r²SCAN+rVV10 gives Am1 Br6 Cs2 Cu1 [Fm3̄m, No. 225] a centroid of the occupied Am 5f PDOS (EF = 0) of -0.73 eV, a number of electrons in occupied 4p states per Br atom of 5.5 and a centroid of the occupied Br 4p PDOS (EF = 0) of -3.04 eV. r2SCAN meta-GGA gives Sr2GaAl3 [Pmm2] a CIE L* of 66, a color coordinate a* of 19, a colour coordinate b* of -10 and a C* (CIELAB color) of 21. HSE06 hybrid DFT gives Ag2 F8 Sn1 [C2/m, No. 12] a theoretical lowest direct bandgap of 2.71 eV and a theoretical electronic band gap Eg with SOC included of 2.58 eV. r2SCAN meta-GGA gives La2 Ni3 Rh1 [R3̄m, No. 166] a B0 of 119 GPa. r2SCAN meta-GGA predicts that Cu2 Ga2 La1 Y2 [R3̄m, No. 166] has a Vzz(La) of -5.00 ×10²¹ V/m², an EFG asymmetry parameter η at the La site of 0.00, a La NQCC (absolute value) of 24.9 MHz, a highest-frequency La NQR line of 5.34 MHz, a Vzz(Y) of 5.84 ×10²¹ V/m² and an EFG asymmetry parameter η at the Y site of 0.00. HSE06 hybrid DFT predicts that Cl6 Cs2 Cu1 V1 [P3̄m1, No. 164] has a theoretical electronic band gap of 1.72 eV. r2SCAN meta-GGA predicts that V2Pd9Zn [P4/mmm] has a Zn NQCC (absolute value) of 2.56 MHz and a highest-frequency Zn NQR line of 0.767 MHz. r²SCAN+rVV10 gives Ba3CrS5 [P63/mcm] a Cr NQCC (absolute value) of 2.31 MHz and a highest-frequency Cr NQR line of 1.15 MHz. r²SCAN+rVV10 gives Ba2 Pd3 Sb4 Sc1 [P4̄m2, No. 115] a Vzz(Ba) of 3.39 ×10²¹ V/m², an EFG asymmetry parameter η at the Ba site of 0.04, a Ba NQCC (absolute value) of 19.3 MHz, a highest-frequency Ba NQR line of 9.68 MHz, a Vzz(Sc) of 0.91 ×10²¹ V/m² and an EFG asymmetry parameter η at the Sc site of 0.00. r2SCAN meta-GGA gives As1 Mg5 Pd6 [Cmmm, No. 65] a formation energy per atom of -0.65 eV/atom. r²SCAN+rVV10 gives Br6 K3 Na2 Tl1 [C2/m, No. 12] a me* along b of 0.49 m_0, an electron effective mass at 28° from c* of 0.99 m_0 and an electron mass 6° off the [101̄] direction of 3.0 m_0. r²SCAN+U predicts that Mn2ScO6 [P-31m] has an energy width ΔE of the hyperbolic window of 0.00 eV and an average interband dielectric loss factor ε″ over the 800–2500 nm band of 6.5. r2SCAN meta-GGA predicts that Ag1 Au2 Ga1 [P4/mmm, No. 123] has an elastic tensor component C11 of 119 GPa, an elastic tensor component C12 of 115 GPa, an elastic tensor component C13 of 112 GPa, an elastic tensor component C33 of 127 GPa, an elastic tensor component C44 of 17.9 GPa and an elastic tensor component C66 of 15.5 GPa. r²SCAN+U predicts that B2 Ca2 Co1 O6 [C2/m, No. 12] has an electron DOS effective mass of 27 m_0, a conduction-band effective DOS at 300 K of 3.6e+21 cm⁻³, an energy of the next same-spin conduction band above the lowest conduction band of 0.77 eV, a mh of 10 m_0, a DOS effective mass m*_DOS (holes) of 14 m_0 and a valence-band effective DOS at 300 K of 1.3e+21 cm⁻³. r²SCAN+rVV10 gives C₁₄H₁₂CdN₈S₂ [P1̄, No. 2] a formation energy per atom of 0.05 eV/atom. r2SCAN meta-GGA gives Cu1 Fe5 Hf6 [Immm, No. 71] a partial DOS of Hf 5d states at EF per eV and Hf atom of 0.38, a partial DOS of Fe 3d states at EF per eV and Fe atom of 0.32 and a partial DOS of Cu 3d states at EF per eV and Cu atom of 0.17.